Calculated properties

gaseous FeF2, name: iron difluoride
functional: ωB97M-V without VV10//ωB97X-D3(BJ)
dipole moment: 0.00 D

gaseous MeCpH, name: 1-methylcyclopentadiene
functional: ωB97M-V without VV10//ωB97X-D3(BJ)
dipole moment: 0.72 D
mean static electronic polarizability: 10.6 Å³

gaseous ScCp3
functional: ωB97X-D3(BJ)
dipole moment: 0.01 D

gaseous CoO(OH), name: hydroxooxocobalt
functional: ωB97M-V without VV10//ωB97X-D3(BJ)
dipole moment: 2.15 D

gaseous Zr(OSiH2OSiH2N(CH3)2)(N(CH3)2)3
functional: ωB97X-D3(BJ)
dipole moment: 3.29 D

gaseous PO(OMe)2, name: dimethoxooxophosphorus
functional: ωB97M-V without VV10//ωB97X-D3(BJ)
dipole moment: 1.40 D

gaseous AlH2(CH3)
functional: PBE0-D3(BJ)
dipole moment: 0.75 D
HOMO energy: -8.09 eV
calculated HOMO-LUMO gap: 6.76 eV
zero-point energy: 125.2 kJ/mol
standard entropy at 298 K: 275 J/(mol K)

gaseous Fe(allyl)2
functional: PBE0-D3(BJ)
dipole moment: 0.64 D
HOMO energy: -5.85 eV
calculated HOMO-LUMO gap: 4.95 eV
zero-point energy: 368.1 kJ/mol
standard entropy at 298 K: 365 J/(mol K)
harmonic wavenumber of the strongest infrared band: 1537 cm-1